## baddeleyite-type hafnium oxide, Lu dopant on a Hf site complexed with a Ta dopant on a Hf site, charge +1, spin 1/2, about C1 symmetry, nucleus: Lu with 7 O at 2.15 to 2.33 Å, part of the defect, 2.33 Å from the atom with the most spin
PBEsol on HSE06 geometries results
remark: the isotropic part lacks core polarization
isotropic ¹⁷⁵Lu hyperfine coupling a: -14.0 MHz
anisotropic ¹⁷⁵Lu hyperfine constant b (A∥ = a + 2b): 0.98 MHz

## unhydroxylated α-quartz SiO2(0001) terminated by siloxane bridges, one impact of a neutral 25 eV Ne atom, incident along the normal, aimed at a point 0.1 Å from the highest Si atom, on a line that passes 1.57 Å from O at the top and 1.51 Å from O 0.1 Å below the top, slab at 0 K, depths below the host's highest atom, negative above it
r2SCAN molecular dynamics results
remark: one trajectory, not a mean
ΔPE at 36.2 fs: 9.10 eV
ΔPE at 44.9 fs: 11.10 eV
ΔPE at 85.2 fs: 9.90 eV
ΔPE at 253.5 fs: 5.85 eV